Simulation summary

## Ga3Al2AsP4 in Imm2
HSE results
remark: doubtful
electron effective mass: 0.34 m_e

## LuGaB2O6 in R-3, No. 148
r²SCAN results
electron effective mass: 0.58 m_e

## PbTl2Se2O8 in R-3m
LDA results
electron effective mass: 0.52 m_e

## Be2SnGeP2As2 in C2, No. 5
HSE03 results
electron effective mass: 0.33 m_e

## Sr4Br7Cl in P-43m
r²SCAN results
electron effective mass: 0.33 m_e

## HfTi2SiC4 in P3m1, No. 156
TASK results
electron effective mass: 0.69 m_e

## Zn2ZrO4 in C2/m, No. 12
GGA-PBEsol results
electron effective mass: 0.37 m_e

## SbLaO3 in R3m
HSE results
electron effective mass: 0.72 m_e